Calculations on L21 Co₂FeIn with DFT-PBEsol (remark: without LO-TO splitting) yield a highest phonon wavenumber at q = 0 (without LO–TO splitting) of 246 cm-1.

With DFT-r2SCAN, we obtain for Ba₃Lu₄O₉ (R32) (+2% biaxial strain in the (0001) plane, other dimensions held) an average high-frequency dielectric constant of 3.979, a directionally averaged long-wavelength refractive index of 1.995 and a ne − no of 0.033.

Calculations on Pt5Ag (P4/mmm) with RPA@r2SCAN yield a heat of formation of 0.00 eV atom⁻¹.

Calculations on Zr₂Al (I4/mcm) with TM yield a calculated band gap Eg of 0.00 eV. Measurements on Zr2Al (phase not stated) find a band gap of 0 eV (metallic, no gap).